First-principles data

[r2SCAN+rVV10] Cu2 Li1 Ta1 Te4 (P-42m, tetragonal), neutral Te vacancy: vacancy-induced change in total magnetic moment = 0.00 μB
[r2SCAN+rVV10] AgCuIn2Te2Se2 (C2), neutral Te vacancy: vacancy-induced change in total magnetic moment = 0.00 μB
[r2SCAN] In4 Pt2 Zr5 (Pnma, orthorhombic), neutral In vacancy: vacancy-induced change in total magnetic moment = 0.00 μB
[r2SCAN+rVV10] Al5 Li1 Te4 (I-4, tetragonal), neutral Li vacancy: vacancy-induced change in total magnetic moment = 0.00 μB